{"formula": "amorphous InGaZnO4 (cooled at 270 K/ps)", "case": "nearest metal to an H on metal at an O vacancy holding one H (charge +1)", "xc": "LAK on r2SCAN geometries", "remark": "such values missed their lab check; a learned potential made the glass; some sites include a lasting rearrangement of the glass", "size of the quadrupole coupling C_Q of ⁷¹Ga (highest of 14 sites where that is Ga) [MHz]": 29.0, "scatter (1σ) of the size of the quadrupole coupling C_Q of ⁷¹Ga (over 14 sites where that is Ga) [MHz]": 7.6, "size of the quadrupole coupling C_Q of ⁷¹Ga (mean over the 9 sites where it's bonded to 3 O and 1 H) [MHz]": 17.8, "size of the quadrupole coupling C_Q of ⁷¹Ga (mean over the 4 sites where it's bonded to 4 O and 1 H) [MHz]": 13.9}